r2SCAN+rVV10 predicts that the potassium copper zirconium chloride KCuZrCl6 (P-31c, no. 163) has a hole effective mass m_h* in the (001) plane of 36 m0.